Simulation summary

crystal & symmetry & functional & result \\
\hline
orthorhombic Ni₅PdPt₆ & Immm, No. 71 & r2SCAN meta-GGA & on-site magnetic moment m_Pd 0.24 μ_B \\
CsPbVBr6 & C2 & r2SCAN+U+rVV10 & on-site magnetic moment m_V 1.86 μ_B \\